[LDA] orthorhombic ordered Mg0.25Cd0.25Zn0.25Hg0.25Te in Aem2 (remark: doubtful: it includes the strain energy of another functional's geometry): E_f = -0.40 eV atom⁻¹
[GGA-PBEsol] tetragonal Ge2SiN4 in I-42d: cell parameter a = 6.735 Å, cell length c = 6.615 Å
[GGA-PBEsol] ZnSe, (10-10) film, about 10 Å thick, with Te for the outermost Se: average nearest-neighbour interatomic distance = 2.440 Å, out-of-plane distance between the outermost atoms = 9.071 Å, distance from a substituted site to the nearest host atom in the film = 2.496 Å
[LDA] rhombohedral PtCu4 in R-3m: incompressibility = 211 GPa
[PBE+U] CrFeO3 in R-3, Ni substituting for Fe, 1 in 8: total magnetization of the cell = 14 Bohr magnetons, largest on-site spin moment = 4.197 Bohr magnetons
[optB88-vdW] trigonal HfSeTe in P3m1, sheet, 1 monolayer: electronic density of states near the Fermi level (within about 0.2 eV) = 0.210 states/eV per atom
[GGA-PBEsol] MgCd3O4 in Pm: average volume per atom = 15.1 Å3/atom
[r2SCAN+rVV10] In3GaTe4 in Pm: hole eff. mass (directional harmonic avg.) = 0.177 m_e
[revPBE+D3(BJ)] rhombohedral ordered GaSe0.5S0.5 in R3m (remark: doubtful: it includes the strain energy of another functional's geometry): E_f = -0.64 eV atom⁻¹
[LDA] α-Al2O3: E_f = -3.39 eV atom⁻¹; vs experimental value: formation enthalpy = -1675.7 kJ/mol (corundum, single crystal, 298.15 K, combustion calorimetry)
[GGA-PBEsol] Sn3Ge3N8 in Pm (remark: doubtful): hole eff. mass (directional harmonic avg.) = 1.591 m_e
[GGA-PBE] Fe2SeTe in P-6m2, (11-20) surface, 5.8 Å film: electronic density of states near the Fermi level (within about 0.2 eV) = 0.958 states/eV per atom, spin polarization near the Fermi level = -45.09 %, largest on-site spin moment = 1.670 Bohr magnetons
[GGA-PBEsol] bcc Fe in Im-3m, (110) surface, 5.9 Å film: spin polarization near the Fermi level = -15.23 %, largest on-site spin moment = 2.517 Bohr magnetons
[HSE06@PBE] tetragonal LuAlO3 in I4/mcm: calculated bandgap energy = 5.82 eV
[rev-vdW-DF2] orthorhombic WMo2 in Fmmm, (010) face, thickness t = 11.1 Å: electronic density of states near the Fermi level (within about 0.2 eV) = 0.771 states/eV per atom
[GGA-PBE] tetragonal NiAl in P4/mmm, iron substituting for nickel, 1-in-16 doping, with -1% equibiaxial strain parallel to (001): cell parameter a = 2.864 Å, cell length c = 2.930 Å, mean dopant–neighbour distance over the 8 closest atoms = 2.488 Å, volume change per atom = -0.123 %
[rSCAN] tetragonal Al3As2Sb in I-4m2, (100) face, thickness t = 6.3 Å: VBM depth below vacuum = 5.23 eV
[PBE0@PBE] trigonal ordered Mg0.5Zn0.5O in P3m1, (11-20) face, thickness t = 4.9 Å: VBM depth below vacuum = 7.55 eV
[LAK] trigonal HfTaAlC in P-3m1, nitrogen substituting for carbon (next to 6 Ta), 1/8 substitution (remark: doubtful: it includes the strain energy of another functional's geometry): ΔE_sub = -0.27 eV
[GGA-PBEsol] Hf2TiS6, neutral Hf-on-Ti antisite in a sheet, 36-atom cell, from the pure elements: defect formation energy = -0.83 eV
[GGA-PBEsol] TiTaMo2 in Fm-3m, Mg substituting for Ti, 1 in 8: electronic density of states near the Fermi level (within about 0.4 eV) = 1.040 states/eV per atom
[r2SCAN+D3(BJ)-ATM] monoclinic ordered Cs4.5K1.5InAs3 in Pm (remark: doubtful): hole eff. mass (directional harmonic avg.) = 1.773 m_e
[PET-OMAD-S+D3(BJ) (machine-learned potential)] SrSnS3 in Pnma, (010) surface, 7.7 Å film: surface energy γ = 0.93 J/m2
[RPBE] trigonal InAl2P2As in P3m1, (11-20) face, thickness t = 6.0 Å: VBM depth below vacuum = 5.34 eV